amorphous multicomponent oxide with In, Ga and Zn cations in a mole ratio of 5:1:6, O atom (bonded to 2 In and 2 Zn at 1.99 to 2.34 Å), melt-quench model no. 6, without defects | r²SCAN with semicore states (remark: such values missed their lab check; a learned potential made the glass) | ¹⁷O C_Q: -2.07 MHz
amorphous InGaO_x (In/Ga = 1/5), O atom (bonded to 2 In and 1 Ga; 2.52 Å from the defect) at interstitial H (charge +1; as a hydroxyl; nearest metals Ga at 2.4 Å, In at 2.6 Å, Ga at 2.7 Å, Ga at 2.9 Å and Ga at 3.0 Å) | r2SCAN meta-GGA (remark: such values missed their lab check; a learned potential made the glass) | ¹⁷O C_Q: 4.69 MHz | EFG asymmetry parameter η: 0.64
amorphous InGaO_x (In/Ga = 1/2), O atom (bonded to 2 In and 2 Ga; 3.03 Å from the defect) at an O vacancy (charge +2; the missing O was bonded to 2 Ga; nearest metals Ga at 1.9 Å, Ga at 2.7 Å, Ga at 2.8 Å, In at 2.8 Å and Ga at 3.1 Å) | r2SCAN meta-GGA (remark: such values missed their lab check; a learned potential made the glass) | ¹⁷O C_Q: -3.59 MHz | EFG asymmetry parameter η: 0.86
amorphous multicomponent oxide with In, Ga and Zn cations in a mole ratio of 3:2:1, O atom (bonded to 1 In, 1 Ga and 2 Zn; to 1 Ga and 2 Zn without the defect; 2.85 Å from the defect) at an O vacancy holding one H (charge -1; as H on metal; the missing O was bonded to 1 In, 1 Ga and 1 Zn; nearest metals In at 1.7 Å, Ga at 1.8 Å, Ga at 2.7 Å, Ga at 3.1 Å and In at 3.7 Å) | HSE06 on r²SCAN geometries (remark: such values missed their lab check; a learned potential made the glass; metals trap two of the electrons, and in HSE06 such forms are almost never as stable as charge +1; includes a lasting rearrangement of the glass) | ¹⁷O C_Q: -1.43 MHz
amorphous InZnO_x (In/Zn = 1/2), O atom (bonded to 1 In and 3 Zn at 1.95 to 2.15 Å), melt-quench model no. 6, without defects | LAK on r²SCAN geometries (remark: such values missed their lab check; a learned potential made the glass) | ¹⁷O C_Q: -2.25 MHz
amorphous multicomponent oxide with In, Ga and Zn cations in a mole ratio of 2:3:1, O atom (neighbours Ga at 1.83 Å (which has 4 O), In at 2.12 Å (4 O), In at 2.13 Å (4 O); 2.69 Å from the defect) at an O vacancy (charge 0; the missing O was bonded to 3 In; nearest metals In at 1.4 Å, In at 2.1 Å, In at 2.2 Å, Ga at 3.1 Å and Zn at 3.3 Å) | r2SCAN meta-GGA (remark: such values missed their lab check; a learned potential made the glass) | ¹⁷O C_Q: 5.36 MHz | EFG asymmetry parameter η: 0.60
amorphous InZnO_x (In/Zn = 5/1), O atom (bonded to 4 In; 3.88 Å from the defect) at an O vacancy holding two H (charge 0; as two H on metals; the missing O was bonded to 3 In; nearest metals In at 1.8 Å, In at 2.2 Å, In at 2.3 Å, In at 3.1 Å and In at 3.3 Å) | HSE06 on r²SCAN geometries (remark: such values missed their lab check; a learned potential made the glass; includes a lasting rearrangement of the glass) | ¹⁷O C_Q: 2.64 MHz
amorphous GaZnO_x (Ga/Zn = 1/1), O atom (bonded to 2 Ga and 1 Zn; 3.28 Å from the defect) at an O vacancy with one H 2.2 Å away (charge -1; as H on metal; the missing O was bonded to 2 Ga and 2 Zn; the metals nearest to the vacant site are Ga at 1.4 Å, Ga at 1.6 Å, Zn at 2.1 Å, Zn at 2.6 Å and Zn at 2.7 Å) | HSE06 on r²SCAN geometries (remark: such values missed their lab check; a learned potential made the glass; metals trap two of the electrons) | ¹⁷O C_Q: 5.19 MHz
amorphous GaZnO_x (Ga/Zn = 2/1), O atom (bonded to 2 Ga and 1 Zn; 3.38 Å from the defect) at an O vacancy holding one H (charge +1; as H on metal; the missing O was bonded to 2 Ga and 1 Zn; nearest metals Ga at 1.7 Å, Zn at 1.8 Å, Ga at 3.0 Å, Zn at 3.3 Å and Ga at 3.5 Å) | HSE06 on r²SCAN geometries (remark: such values missed their lab check; a learned potential made the glass) | ¹⁷O C_Q: 5.62 MHz
amorphous multicomponent oxide with In, Ga and Zn cations in a mole ratio of 5:1:3, O atom (bonded to 3 In and 1 Zn; 2.56 Å from the defect) at an O vacancy with one H 2.5 Å away (charge -1; as H on metal; the missing O was bonded to 2 In, 1 Ga and 1 Zn; the metals nearest to the vacant site are In at 1.8 Å, In at 1.9 Å, In at 2.7 Å, In at 3.3 Å and Ga at 3.6 Å) | r2SCAN meta-GGA (remark: such values missed their lab check; a learned potential made the glass; it may ionize in a larger cell; metals trap two of the electrons, and in HSE06 such forms are almost never as stable as charge +1) | ¹⁷O C_Q: -1.52 MHz | EFG asymmetry parameter η: 0.89
amorphous InGaO_x (In/Ga = 2/1), O atom (bonded to 1 In and 2 Ga at 1.84 to 2.10 Å), melt-quench model no. 3, without defects | LAK on r²SCAN geometries (remark: such values missed their lab check; a learned potential made the glass) | ¹⁷O C_Q: 4.36 MHz
amorphous multicomponent oxide with In, Ga and Zn cations in a mole ratio of 1:2:1, O atom (bonded to 1 In and 2 Ga at 1.92 to 2.07 Å), melt-quench model no. 8, without defects | r²SCAN with semicore states (remark: such values missed their lab check; a learned potential made the glass) | ¹⁷O C_Q: 5.34 MHz